Computed values

r²SCAN+rVV10 predicts that a SrFI/MoSe2 heterobilayer has an interlayer binding energy per unit area of 11.9 meV Å⁻², an interlayer separation of 3.70 Å and an interface dipole of -0.0963 eV.

r²SCAN+rVV10 with HSE06 band edges predicts that Ni(111)/La2O3(0001) (A-type sesquioxide type) has an n-type Schottky barrier height of 1.86 eV.

PBEsol gives Hf2Ti2N3 (C2/m) a bulk elastic modulus of 231 GPa.

r²SCAN+rVV10 predicts that Fd-3m YPt2(110) on F-43m AlSb(110) has a smallest cross-interface atomic separation of 2.41 Å and an interface dipole of -0.0565 eV.

r²SCAN+rVV10 with HSE06 band edges gives a R-3m Bi2Se3(0001)/Fm-3m HfO2(111) heterostructure a valence band offset (Bi2Se3 relative to HfO2) of 1.93 eV and a conduction band offset (Bi2Se3 relative to HfO2) of -3.28 eV.

r²SCAN with HSE06 band edges gives an AuAl2/CdTe(001) Schottky junction (remark: this method failed a lab check: a barrier's change between two contacts on one III–V crystal; this method failed a lab check: a barrier's change between two nitrides or other such compounds on Si or Ge) an n-type Schottky barrier height of 0.124 eV and a p-type Schottky barrier height of 1.12 eV.

r²SCAN+rVV10 gives I4_1/amd LuPO4(100) on a P6_3/mmc MoSe2(0001) substrate an ideal work of separation of 0.368 J/m^2, a smallest cross-interface atomic separation of 3.06 Å and an interface dipole of 0.157 eV.

When the interface of Si with Si0.75Ge0.25 is measured, the conduction band offset is 0 eV (in size, film, strained, on unstrained Si (y = 0), error 60 meV, in situ x-ray photoemission) and the valence band offset is 180 meV (Si0.75Ge0.25's edge is the higher, film, strained, on unstrained Si (y = 0), error 60 meV, in situ x-ray photoemission). HSE06 + spin-orbit coupling predicts that the junction between Si and SiGe (Ge fraction 0.25), (110) orientation, at the in-plane lattice constant of Si0.75Ge0.25 has a conduction band offset (Si0.75Ge0.25 relative to Si) of 0.134 eV, a valence band offset (Si relative to Si0.75Ge0.25) of -0.152 eV, a calculated E_g(Si) of 1.05 eV and a calculated E_g(Si0.75Ge0.25) of 1.04 eV.